We ran PET-OMat-S (machine-learned potential) on ordered ZrPtGa0.5Al0.5 [P-6m2, hexagonal] and found that its E_form is -1.0 eV/atom.

When Sc4SeO2 [R-3m] is calculated with SevenNet-0 (machine-learned potential) (remark: doubtful: it relaxed to a cell whose proportions differ from the given one's by over 8%), the lowest optical-branch frequency at the BZ center (negative for an imaginary mode) is 83.40 cm⁻¹.